Simulation summary

| formula | space group | case | theory | net spin on the atom (in its Voronoi cell) [electrons] |
|---|---|---|---|---|
| diamond cubic Si | Fd-3m | vanadium (V, which isn't a vacancy) on Si's site, charge -1, spin 1, about Td symmetry, nucleus: Si with 4 Si at 2.35 to 2.36 Å, 5.95 Å from the atom with the most spin, mean of 12 alike | DD-PBE0 on HSE06 geometries | -0.002 |